Calculated properties

Compound	Case	Functional	Remark	Atoms-in-molecules (AIM) net molecular charge [e]	Molecular bond length [Å]	Maximum atomic displacement of the glass [Å]	Strain energy stored in the glass [eV]
GeO$_2$ with an amorphous structure	one N2 molecule, at one cell's lowest site, centred 3.13 Å from the nearest atom of the undisturbed glass, closest contact N to O 3.08 Å, at rest	r2SCAN+rVV10	a learned potential made the glass	0.00	1.112	0.05	0.01